First-principles data

formula, symmetry, theory, result
β-USi2, P6/mmm, DFT (r2SCAN), density of states at the Fermi level with spin-orbit coupling 0.69 per eV per atom
La2HgS4, C2/m, r2SCAN+rVV10, occupied S 3p band center relative to the valence band maximum -1.53 eV